Crystal & Space group & Method & Enthalpy of formation [eV atom⁻¹] & experimental value \\
\hline
tetragonal CsO2 & I4/mmm & PBE+D3 & -0.9 & formation enthalpy -286.2 kJ/mol (single crystal, 298 K) \\